HSE06 predicts that rock-salt ScN (Fm-3m) (+1.5% biaxial strain in the (110) plane) has a softest optical mode frequency at q = 0 (negative if unstable) of 264.7 cm-1.